Calculated properties

Compound & Symmetry & Functional & Absorptive part of the interband relative permittivity at 0.5 eV & Absorptive part of the interband relative permittivity at 0.75 eV & Absorptive part of the interband relative permittivity at 1 eV & Absorptive part of the interband relative permittivity at 1.25 eV & Absorptive part of the interband relative permittivity at 1.5 eV & Absorptive part of the interband relative permittivity at 2 eV \\
\hline
NbPd9Bi2 intermetallic & No. 123 & DFT-r2SCAN & 50 & 53 & 44 & 39 & 39 & 34 \\